DFT results

| formula | system | functional | remark | quadrupole interaction constant C_Q of the ⁷¹Ga nucleus [MHz] | asymmetry ηQ of the quadrupole coupling tensor |
|---|---|---|---|---|---|
| a-InGaZnO4 (cooling rate 270 K/ps) | Ga atom (bonded to 4 O; 3.79 Å from the defect) at an O vacancy (charge 0; the missing O was bonded to 2 Ga and 1 Zn; nearest metals Zn at 1.6 Å, Ga at 1.8 Å, Ga at 1.8 Å, Zn at 3.2 Å and In at 3.4 Å) | r2SCAN | such values missed their lab check; a learned potential made the glass | 7.8 | 0.62 |